{"formula": "Ga vacancy point defect near the junction of GaN(0001) and Al0.5Ga0.5N lattice-coherent with it in the plane", "case": "GaN (000-1) N-face against Al0.5Ga0.5N, interface 2, 6.0 Å into Al0.5Ga0.5N, site bonded to 4 N", "xc": "HSE06 hybrid DFT", "remark": "one site in one model; this method missed its lab check", "isotropic HFCC (14N) of the atom with the largest spin population, charge state 0 [MHz]": 10.3}
{"formula": "free-standing (001) slab of nonpolar orthorhombic (Pbcn) HfO2 with 2 cation layers", "case": "bare slab, Miller indices for a 4.9 × 5.7 × 5.2 Å cell", "xc": "PBEsol on r2SCAN+rVV10 geometries", "remark": "not checked against measurements; the film left that phase as it relaxed, and what it became depends on the search", "slab energy in excess of the bulk crystal divided by the total area of both surfaces [J/m²]": 1.362, "ΔE vs. bulk monoclinic (P21/c) [meV per cation]": 1322.1, "magnitude of the vacuum-level step across the film [eV]": 0.00}
{"formula": "GaN(10-10) with one OH on each top Ga and one H on each top N, with adsorbed H2O", "case": "non-dissociative adsorption, θ = 1.01 nm⁻²", "xc": "r2SCAN+rVV10", "adsorption-induced deformation energy of the surface [eV]": 0.14, "ΔE_def of the adsorbate [eV]": 0.03, "interaction energy of the strained adsorbate and surface in the distortion/interaction analysis [eV]": -0.85, "ΔEc,nl on adsorption (nonlocal dispersion term) [eV]": -0.11, "zero-point vibrational energy difference upon adsorption [eV]": 0.09, "highest-frequency harmonic mode of the adsorbate [1/cm]": 3856}
{"formula": "Cu", "sg": "#225", "case": "free-standing [111] nanowire (d = 0.57 nm), periodic cell containing 14 atoms", "xc": "PBEsol on rescaled r2SCAN geometries", "remark": "not checked against measurements", "E − E_bulk per atom at 0 K [eV/atom]": 1.045, "surface excess energy based on nominal area at 0 K [J/m²]": 2.12}